Computed values

- La3Ni4P4 (Immm), (017) face: the study of adsorption in HSE06+D4 (starting from r²SCAN's structures) adsorption energy of COOH by HSE06+D4 -2.77 eV, adsorption energy of COOH less that of HCOO by HSE06+D4 0.57 eV, adsorption energy of HCOO by HSE06+D4 -3.34 eV
- Cu6InGe (Pmm2), (001) face: the study of adsorption in HSE06+D4 (starting from r²SCAN's structures) (remark: on one of two sides that nearly tie) adsorption energy of COOH by HSE06+D4 -0.66 eV, adsorption energy of COOH less that of HCOO by HSE06+D4 0.75 eV, adsorption energy of HCOO by HSE06+D4 -1.41 eV